First-principles data

substrate-free Hf0.5Zr0.5O2 film with a thickness of 4 cation layers, cut parallel to the (001) plane of the polar Pca21 crystal, polar axis c, Hf and Zr in alternate planes, with 2 × (O replaced by 2 F) on each face per 26 Å² cell, faces named by its polarization as cut
functional: r2SCAN+rVV10
remark: not checked against measurements
total energy of the corresponding bulk phase relative to the bulk m-phase (P21/c): 39.3 meV per cation

a free-standing (011) film of 7 cation layers cut from non-polar orthorhombic (Pbcn) ZrO2, indexed on a 5.0 × 5.6 × 5.2 Å cell, bare
functional: one-shot HSE06 on r2SCAN+rVV10 orbitals and geometries
remark: not checked against measurements
total energy of the corresponding bulk phase relative to the bulk m-phase (P21/c): 108.6 meV per cation

isolated slab with 10 metal-atom layers built from bulk P42/nmc HfO2 in the (112) orientation, indexed on a 3.6 × 3.6 × 5.2 Å cell, bare
functional: r2SCAN on r2SCAN+rVV10 geometries
remark: not checked against measurements
total energy of the corresponding bulk phase relative to the bulk m-phase (P21/c): 147.5 meV per cation